Crystal, Symmetry, System, Theory, Remark, Result
bare α-Al2O3(0001), -, "band of the symmetric Mo-F stretch of F bonded to Mo (mixed with the Al-O stretch of O bonded to three Al and Mo; one mode per cell) at the reacting site after the step MoF6 → MoF5* + F*, 1.4 nm² cell", rev-vdW-DF2, the product may have lower forms, ⟨d⟩ of the stretching bonds 1.858 Å
N2O* dissociation to N2* + O* on Cl/Ir(111) with 7.8 Cl atoms/nm², -, 1.03 nm² cell, rev-vdW-DF2, "this method missed its lab check on clean surfaces' barriers; the layer rearranges into a higher form than its reference, and a lower one may exist; the search may have missed a lower arrangement of the layer; it binds differently on the clean surface", ΔE_TS relative to the clean surface (gas-phase reference for both) 0.78 eV
cubic Y2O3, Ia-3, "Fe on Y's site, charge +1, spin 2, on the Y site with 6 O at a mean 2.28 Å, about Ci symmetry, nucleus: Y with 6 O at 2.23 to 2.43 Å, 3.47 Å from the atom with the most spin, mean of 2 alike", HSE06, hardly checked against measurements for such a metal; the isotropic part lacks core polarization, ⁸⁹Y Fermi contact coupling a_iso -0.89 MHz; axial component b of the ⁸⁹Y hyperfine tensor (where A∥ = a + 2b) -0.16 MHz
bulk AlN (P63mc) in which thallium occupies 2.78% of the aluminum positions (impurity density 1.3×10²¹ cm⁻³), -, "periodic array of neutral dopants, at the undoped r2SCAN lattice, no spin-orbit coupling", LAK on r2SCAN geometries, not checked against measurements; the conduction band edge is ill-defined, change in energy on doping of the lowest level arising from the conduction band edge splitting -0.900 eV; spectral weight of the lowest level of the split conduction band edge 48 %; dopant-induced shift of the second-lowest CBM sublevel 0.441 eV; spectral weight of the second-lowest level of the split conduction band edge 50 %
polar Pca2₁ HfO2 containing Y on 6.25% of cation sites together with compensating O-site vacancies on 1.56% of O sites, -, "(001) film at 0% biaxial strain, one quasi-random Hf30Y2O63 cell, uniform polarization reversal with oxygen crossing the cation planes, through Pbcm", HSE06 on r2SCAN+rVV10 geometries, -, calculated bandgap energy (at the transition state) 4.86 eV
Al(CH3)3 on Al/Co-terminated CoAl(110) with 6.6 preadsorbed Cl atoms/nm², -, 0.91 nm² cell, RPBE//rev-vdW-DF2, the same calculation in rev-vdW-DF2 missed its lab check on clean surfaces; an adsorbed state may be short-lived; it may split as it lands; it binds differently on the clean surface, weakening of adsorption relative to the clean surface (positive if weaker) 0.37 eV
pristine Cu(111), -, "C atom (bonded to 3 H and N; one of 3 alike) of intact adsorbed AlH3(NMe3), coverage 1.14 per nm²", r2SCAN ΔSCF on r2SCAN+rVV10 geometries, "its lab check passed, but had no case like this; at best metastable, as a reacted form is lower; the hole is probably overscreened in this small cell; a charge-transfer final state, so the main line may lie higher", "E_B(C 1s) (E_F = 0, calibrated to one experimental line) 287.24 eV"
"aqueous conversion of [Cu(C6H12NO4)(H2O)2]⁺ (distorted octahedral, doublet, ligand bound by 2 alcohol OH, 1 amine N and 1 carboxyl O, protonated at coordinated alcohol O ×2) to [Cu(C6H12NO4)(H2O)]⁺ (square pyramidal, doublet, ligand bound by 2 alcohol OH, 1 amine N and 1 carboxyl O, protonated at coordinated alcohol O ×2)", -, "balanced by liquid water; ligand, in any protonation state: bicinate", LC-ωPBE-D3(BJ)/SMD//B3LYP-D4 with no outer waters, not checked against measurements, standard Gibbs energy difference (products − reactants) at 25 °C -4.2 kJ/mol
polar orthorhombic (Pca21) ZrO2 with Lu on 6.25% of the cation sites and compensating vacancies on 1.56% of the O sites, -, "(111) film at 0% biaxial strain, one quasi-random Zr30Lu2O63 cell, uniform polarization reversal with the polar and spacer layers swapping roles", HSE06 on r2SCAN+rVV10 geometries, not checked against measurements, barrier height for polarization switching 33.3 meV per formula unit
protonolysis reaction CrO2Cl2(g) + H2O2(g) → CrO2(OOH)Cl(g) + HCl(g), -, -, transition-state theory with Eckart tunneling on ωB97M-V//ωB97X-D3(BJ), this method missed its lab check on rates, log₁₀[k_∞(100 °C)/(cm³ molec⁻¹ s⁻¹)] -25.4; log₁₀[k_∞(200 °C)/(cm³ molec⁻¹ s⁻¹)] -23.1; log₁₀[k_∞(300 °C)/(cm³ molec⁻¹ s⁻¹)] -21.6; log₁₀[k_∞(400 °C)/(cm³ molec⁻¹ s⁻¹)] -20.6
BAs, #216, "in shear on (111) along [1-10], other stresses relaxed", r2SCAN, -, modulus of rigidity at low strain 123 GPa
amorphous In-Zn oxide (In:Zn = 1:2), -, "O atom (bonded to 2 In and 2 Zn; 2.59 Å from the defect) at interstitial H (charge -1; as H on metal; nearest metals Zn at 1.6 Å, In at 2.2 Å, Zn at 2.4 Å, Zn at 3.1 Å and In at 3.3 Å)", r2SCAN, "not checked against measurements; a learned potential made the glass; usually not the lowest form at this charge; without the cell's charged background, about 0.2 eV higher per unit of positive charge; with the core hole its sign may differ", "initial-state O 1s core-level binding energy shift relative to the O average in the defect-free film 0.07 eV; ΔE_B(O 1s, initial state) with respect to the same site in the defect-free cell -0.24 eV"
CdF2(111) facet, -, "reaction Cd* + pyridine(g) → Cd(py)* (py = pyridine) at a top Cd atom (originally bonded to 7 F), 1.50 nm² cell", RPBE//r2SCAN+rVV10, not checked against measurements, reaction energy ΔE for taking up the ligand -0.26 eV
4H-SiC, -, "lithium on the carbon site (Li_C), 4H polytype, quasi-cubic (k) C site, charge +1, Li relaxed off the site, like an interstitial beside a vacancy, no free-carrier scattering, 1e20 defects/cm³, averaged over directions", PBEsol (partly with r2SCAN force constants) + T-matrix and Boltzmann transport, "the same calculation in r2SCAN missed its lab check on dopants that give free carriers; the defect's scattering is probably a little low; from a small supercell, whose images affect the defect strongly; sensitive to a small gap between the defect's levels", lattice thermal conductivity at 300 K with a boundary scattering length of 20 nm 21.0 W/(m·K); lattice thermal conductivity at 300 K with a boundary scattering length of 100 nm 38.2 W/(m·K); lattice thermal conductivity at 300 K with a boundary scattering length of 1000 nm 59.6 W/(m·K)
interstitial Ge solute atom in amorphous Si:H with c_H = 10 at.%, -, "charge 0, mean over cells", DD-PBE0 on r2SCAN geometries, "not checked against measurements; a learned potential made the glass; a saddle is unconfirmed; an electronic state is unsure; may be too low, as a lower state was found", diffusion barrier for 10 Å of travel starting at the global-minimum site 2.38 eV
gaseous Cr(CO)5(N2)⁻, -, "doublet, in loosely held pieces, anion of: pentacarbonyl(dinitrogen)chromium", ωB97X-D3(BJ), -, Hirshfeld charge of the chromium atom 0.13 e; Hirshfeld spin density on Cr 0.33
As dangling bond (backed by two Ga) with added OH near the interface of Al2O3 on As-terminated GaAs(001), -, "0.7 Å into the GaAs from interface 1, the upper As-terminated (001) face of GaAs against Al2O3", HISS, one site in one model; shallow levels aren't counted; a lower structure may be missing; the passivant doesn't stay bonded at the defect; the defect moves or rebonds away from this site, charge state stable throughout the band gap of GaAs 0.00 e
Ti3SiC2, #194, "one extra Ta atom, having taken the site of one Ti, which it pushed off", r2SCAN, -, partial charge on tantalum from Bader analysis 1.52 e; local magnetic moment on Ta 0.02 μB; defect relaxation volume 16.1 Å^3; shortest Ta-C interatomic distance 2.13 Å; shortest Ta-Si interatomic distance 2.70 Å
A-type La2O3, -, "carbon on the lanthanum site (C_La), net spin 0 μB at charge -1 and 1 μB at charge -2, in a metastable form at charge -1", DD-r2SCAN, it has rearranged away from the named sites; one charge is never the lowest (negative U); the same atoms are lower as another defect; the host also self-traps holes; such values missed their lab check, photoluminescence linewidth at 0 K for recombination of a valence-band hole with the defect in charge state -2 0.56 eV
amorphous gallium zinc oxide with an atomic Ga:Zn ratio of 1:1, -, "O atom (neighbours Ga at 1.85 Å (which has 4 O), Zn at 1.93 Å (4 O), Zn at 2.09 Å (3 O), Zn at 2.13 Å (3 O); 3.22 Å from the defect) at an O vacancy (charge 0; the missing O was bonded to 1 Ga and 3 Zn; nearest metals Zn at 1.5 Å, Zn at 1.6 Å, Zn at 1.9 Å, Ga at 1.9 Å and Zn at 3.7 Å)", LAK ΔSCF on r2SCAN geometries, not checked against measurements; a learned potential made the glass, "E_B(O 1s) − ⟨E_B(O 1s, defect-free film)⟩ -0.49 eV"
gaseous Zn(allyl)2, -, name: bis(allyl)zinc, G0W0@ωB97X-D3(BJ)//ωB97X-D3(BJ), not checked against measurements, "electron binding energy of occupied level 8, numbered downward from the highest with degenerate levels taken together 13.2 eV; electron binding energy of occupied level 9, numbered downward from the highest with degenerate levels taken together 14.3 eV; electron binding energy of occupied level 10, numbered downward from the highest with degenerate levels taken together 14.4 eV; electron binding energy of occupied level 11, numbered downward from the highest with degenerate levels taken together 15.5 eV; electron binding energy of occupied level 12, numbered downward from the highest with degenerate levels taken together 15.7 eV; electron binding energy of occupied level 13, numbered downward from the highest with degenerate levels taken together 16.7 eV"
hydroxylated wurtzite ZnO(0001) (5.6 bridging OH/nm²), -, "surface Zn atom (bonded to 3 O, and to O of the adsorbate; 1.4 Å below the adsorbate-free surface's top heavy atom) beside the adsorbed product of the step OH* + MeOH → OMe* + H2O, coverage 0.92 per nm²", r2SCAN ΔSCF on r2SCAN+rVV10 geometries, the slab has an unscreened polarization field; the product may have lower forms, final-state component of the Zn 2p3/2 CLS (referenced to the substrate line) 0.09 eV
amorphous HfO2 surface with OH at an areal density of 6.7 nm⁻², -, "C atom (bonded to 3 H and Al; one of 2 alike) of intact adsorbed AlHMe2, coverage 0.84 per nm²", HSE06 ΔSCF on r2SCAN+rVV10 geometries, "its lab check passed, but had no case like this; one small patch, and a learned potential made the glass", "C 1s BE (vs. E_vac of the adsorbate-free surface, one-point calibration to experiment) 287.75 eV"
amorphous InGaZnO4 with a low mass density of 5.24 g cm⁻³, -, "O atom (neighbours Ga at 1.84 Å (which has 3 O), Ga at 1.85 Å (4 O), Zn at 2.13 Å (4 O); 3.4 Å from the defect) at an O vacancy holding one H (charge 0; as H on metal; the missing O was bonded to 2 Ga and 1 Zn; nearest metals Zn at 1.6 Å, Ga at 1.9 Å, Ga at 2.7 Å, Zn at 2.8 Å and Zn at 3.6 Å)", r2SCAN, not checked against measurements; a learned potential made the glass; this form is never the stable one in HSE06, ¹⁷O isotropic hyperfine coupling constant -40.3 MHz; smallest-magnitude principal component of the oxygen-17 hyperfine interaction -28.9 MHz; ¹⁷O hyperfine principal value (intermediate in magnitude) -29.1 MHz; largest-magnitude principal component of the oxygen-17 hyperfine interaction -63.0 MHz
β-Si3N4, #176, "vanadium on the silicon site, charge +1, no free-carrier scattering, 1e20 defects/cm³", r2SCAN + T-matrix and Boltzmann transport, this method missed its lab check on dopants that give free carriers; this method makes the pure crystal's conductivity far too high, average phonon-defect scattering rate at 2 THz due to the mass difference only 0.091 ns⁻¹; average phonon-defect scattering rate at 3 THz due to the mass difference only 0.68 ns⁻¹; average phonon-defect scattering rate at 4 THz due to the mass difference only 1.9 ns⁻¹; average phonon-defect scattering rate at 6 THz due to the mass difference only 18 ns⁻¹; average phonon-defect scattering rate at 8 THz due to the mass difference only 35 ns⁻¹; average phonon-defect scattering rate at 12 THz due to the mass difference only 28 ns⁻¹
(101) surface of α-cristobalite SiO2 with 4.9 Q³ silanols/nm², -, "band of the antisymmetric deformation of CH3 bonded to C (mixed with the scissor of CH2 bonded to C and N; 4 modes per cell) at the reacting site after the step O-H* + SiMe3(NEt2) → O-SiMe2(NEt2)* + CH4, 1.6 nm² cell", r2SCAN+rVV10, not checked against measurements; the product may have lower forms, per-cell infrared absorption intensity for light polarized normal to the surface 6.0 km/mol
reaction Sc(Me-amd)Cp2* → Sc(CH3NC(CH3)NCH2)Cp2* + H* on Al/Sc-terminated Al3Sc(111) precovered with 6.9 H per nm², -, "2.03 nm² cell, Me-amd: N,N'-dimethylacetamidinate", harmonic transition-state theory on RPBE//rev-vdW-DF2, "the search may have missed a lower arrangement of the layer; may be too fast, as any rise to the separated fragments isn't counted; the reactant is unbound in this method, so this means little", log10 of the rate constant of the forward reaction in s⁻¹ at 200 °C -2.0; log10 of the rate constant of the forward reaction in s⁻¹ at 300 °C 0.4; log10 of the rate constant of the forward reaction in s⁻¹ at 400 °C 2.1
amorphous indium zinc oxide with an atomic In:Zn ratio of 1:5, -, "Zn atom (bonded to 4 O; 3.59 Å from the defect) (the lower in coupling of 2 such) at an O vacancy (charge +2; the missing O was bonded to 1 In and 3 Zn; nearest metals Zn at 2.4 Å, Zn at 2.5 Å, Zn at 2.7 Å, Zn at 3.1 Å and In at 3.1 Å)", LAK on r2SCAN geometries, such values missed their lab check; a learned potential made the glass; includes a lasting rearrangement of the glass, ⁶⁷Zn quadrupolar coupling constant C_Q 13.6 MHz
bare Rh(111), -, "Si atom (in SiH; bonded to H, and to 3 Rh of the surface) of the adsorbed product of the step SiH2Cl* → SiH2* + Cl* (earlier: SiH2Cl2 dissociates at its bond to Cl), coverage 1.01 per nm²", PBEsol ΔSCF on r2SCAN+rVV10 geometries, not checked against measurements; the product may have lower forms, vacuum-referenced Si 2p3/2 binding-energy shift (work function of the adsorbate-free surface added) vs. gas-phase SiH2Cl2 (Si bonded to 2 H and 2 Cl) -4.23 eV
h-BN, P63/mmc, "O on N's site next to a vacancy of B, at the measured lattice, charge 0, spin 1, about C2v symmetry, nucleus: B with 3 N at 1.44 to 1.45 Å, 3.7 Å from the atom with the most spin, mean of 2 alike, the higher in isotropic coupling's size of 2 such", r2SCAN on HSE06 geometries, in a test radical the isotropic part was over 25% off the all-electron value, a_iso(¹¹B) 4.99 MHz; dipolar hyperfine coupling T of ¹¹B (A∥ = a_iso + 2T) 0.81 MHz
second transition state in the aqueous cleavage of the Si-Si bond of SiH2(NH2)-SiH3 (a cluster model of silicon-rich nitride) by HF2⁻, -, "3 further explicit waters, etchant at 1 mol/L, associative path; at this point: Si-F forms", B3LYP-D4/C-PCM, -, Si–Si_LG distance (LG: leaving group) 2.367 Å; magnitude of the imaginary wavenumber 129 cm^-1; internuclear distance of the nascent Si–F bond 2.179 Å; attack angle relative to the bond to the leaving group 77 deg
"bare tetragonal SrTiO3(001), TiO2-ended", -, "ordered monolayer of the amine C4H11N (R-NH2 → RNH2*, R = butyl), 4.95 molecules per nm², 3 per cell", r2SCAN+rVV10 on rev-vdW-DF2 geometries, this kind of calculation missed its lab check; such changes were mostly too negative, coating-induced vacuum level shift without band bending -2.86 eV